r²SCAN+rVV10 run on antipolar o-Hf₀.₅Zr₀.₅O₂ (100) film (Pbca, freestanding, 6 cation layers thick), indexed on a 10.0 × 5.2 × 5.1 Å cell, Hf and Zr in alternate planes, with 1 × (3 O replaced by 2 N) on each face per 27 Å² cell (remark: not checked against measurements; the bare film is only metastable) finished: substitution energy relative to the bare film per 3 O replaced with 2 N, with NH₃ as reactant and H₂O as product (negative if favourable) = 5.169 eV, ΔIP vs. bare film (bulk VBM reference, mean of both surfaces) = -1.01 eV
one-shot HSE06 on r²SCAN+rVV10 orbitals and geometries run on free-standing ZrO₂ slab (parent phase: tetragonal P42/nmc, orientation: (110), cation layers: 6), indexed on a 3.6 × 3.6 × 5.2 Å cell, with 1 × (O replaced by 2 F) on each face per 26 Å² cell (remark: not checked against measurements; the bare film is only metastable; it may have no barrier to the lower form; only metastable) finished: substitution energy per O replaced with 2 F, relative to the clean slab, with HF as reactant and H₂O as by-product (negative if exothermic) = -2.497 eV, ΔIP vs. bare film (bulk VBM reference, mean of both surfaces) = 0.41 eV